compound	case	method	d_min(P–Ru), q = 0 [Å]	displacement of P from the lattice site in charge state 0 [Å]
FeSi-type ruthenium monosilicide	phosphorus atom occupying a silicon lattice site (P_Si)	DD-RSH-CAM	2.31	0.06